HfY$_8$N$_{11}$ (P4mm, tetragonal) by r2SCAN => computed band gap E$_g$ 0.0 eV